DFT results

[PBEsol] orthorhombic Rb2Pd3Se4 [Fddd], -1.5% biaxial strain parallel to (001): energy relative to the unstrained cell = 2.310 meV/atom, mean in-plane stress, positive in tension = -0.921 GPa
[r2SCAN] cubic SnTe (remark: doubtful: it includes the strain energy of another functional's geometry): energy relative to the Cmcm structure = -31.46 meV/atom